Q: What does r²SCAN+rVV10 with HSE06 band edges give for a tetragonal Sn(110)/monoclinic B₄C(010) Schottky contact (remark: this method failed a lab check: a barrier's change between two metals on one substrate)?
A: The E_c − E_F at the interface is 1.90 eV and the E_F − E_v at the interface is 1.88 eV.

Task: estimate the r²SCAN+rVV10 result for tetragonal In(101) on top of hexagonal Pd₂Si(0001).
Answer: separation work 2.07 J m⁻², shortest interatomic distance across the interface 2.70 Å and contact potential difference -0.688 eV